Computed values

We ran DD-r²SCANH with spin-orbit coupling on magnesium zinc sulfide (MgZnS2) (space group #115) and found that its computed band gap is 4.67 eV.